According to r2SCAN, rhombohedral Ti25Pd27Sn26 (R3) has a shear modulus of 48 GPa and a Young's modulus of 128 GPa.
At the r2SCAN level, Zn12As7Te2 (P1) shows a shear modulus of 25 GPa and a Young's modulus of 66 GPa.
At the r2SCAN+rVV10 level, cubic Cd3ZnSe4 (P-43m) shows a shear modulus of 17 GPa and a Young's modulus of 47 GPa.
At the r2SCAN level, Mg3Pt6Ga2Pb (I4/mmm) shows a shear modulus of 39 GPa and a Young's modulus of 101 GPa.
At the r2SCAN level, Pd6CuSn2 (P42/mnm) shows a shear modulus of 43 GPa and a Young's modulus of 119 GPa.
At the r2SCAN level, rhombohedral La2Th2CN3 (R-3m) shows a shear modulus of 78 GPa and a Young's modulus of 198 GPa.
At the r2SCAN level, LuIr3Sn2 (P6mm) shows a shear modulus of 78 GPa and a Young's modulus of 198 GPa.
According to r2SCAN, monoclinic RbPd2As2 (C2/m) has a shear modulus of 13 GPa and a Young's modulus of 35 GPa.
At the r2SCAN level, tetragonal CoCu2Ga7 (P4/mnc) shows a shear modulus of 42 GPa and a Young's modulus of 113 GPa.
According to r2SCAN, cubic Gd3Bi5O12 (I-43m) has a shear modulus of 40 GPa and a Young's modulus of 101 GPa.
According to r2SCAN, orthorhombic Y3Ge2Sb (Pmmn) has a shear modulus of 44 GPa and a Young's modulus of 110 GPa.
According to r2SCAN+rVV10, hexagonal KSc2AsS2 (P6_3/mmc) has a shear modulus of 42 GPa and a Young's modulus of 103 GPa.